First-principles data

baddeleyite-type HfO2, Sn–Y complex (Sn_Hf–Y_Hf), charge 0, spin 1/2, about C1 symmetry, nucleus: Sn with 6 O at 2.00 to 2.13 Å, part of the defect, 2.71 Å from the atom with the most spin
functional: r2SCAN on HSE06 geometries
net spin on the atom (in its Voronoi cell): -0.006 electrons